At the LDA level, RbY(TeO3)2 [#62] shows a formation energy of -2.13 eV per atom. At the CAM-B3LYP level, Pb4V2O4(Se2O5)(SeO3)4 [#43] (geometry optimized with r2SCAN) shows a calculated band gap of 6.63 eV.